Simulation summary

* Mn3Fe2Si3 (P63/mcm): DFT-r2SCAN width of the hyperbolic range of photon energy 0.00 eV, chroma C* 2, lightness L* 77, redness a* 1, yellowness b* 1.9, least plasma energy over polarisations 2.67 eV
* Rh₃Bi₂S₂ (I2₁3): DFT-r2SCAN width of the hyperbolic range of photon energy 0.00 eV, chroma C* 1, lightness L* 76.4, redness a* 1, yellowness b* 1, least plasma energy over polarisations 2.47 eV
* Y₂Fe₃Al (R-3m): DFT-r2SCAN width of the hyperbolic range of photon energy 0.00 eV, chroma C* 2, lightness L* 79, redness a* -1, yellowness b* 1, least plasma energy over polarisations 1.87 eV
* HoAu₃Ga₇ (R-3c): DFT-r2SCAN width of the hyperbolic range of photon energy 0.00 eV, chroma C* 1, lightness L* 85, redness a* 0.00, yellowness b* 1, least plasma energy over polarisations 2.27 eV